| crystal | system | functional | remark | segregation energy from a substitutional site in bulk Rh (negative if bound) (most stable site) [eV] |
|---|---|---|---|---|
| S at the Σ5 (001) twist grain boundary in fcc Rh | one solute atom per 0.72 nm² | DFT-r2SCAN | this method missed its lab check | -1.37 |